{"formula": "amorphous LaAlO3 network", "case": "reaction Al-O + CH3OH → Al-OCH3 + H-O of one molecule with one Al-O bond, at a representative 1.75 Å Al–O bond, attacked Al coordinated by 4 O, leaving O by 2 Al and 2 La at 85°, 121° and 126° to the bond", "xc": "transition-state theory on r2SCAN+rVV10", "remark": "not checked against measurements; a learned potential made the glass; other bonds change too; the search is unsure in glasses with a metal; the attacked bond doesn't fully break; a higher saddle may lie on the way; no tunnelling or back reaction", "log₁₀ k_eff (effective rate per bond in s⁻¹, equilibrium with 1 bar gas, 400 °C)": -20.5, "log₁₀ k_eff (effective rate per bond in s⁻¹, equilibrium with 1 bar gas, 900 °C)": -10.5}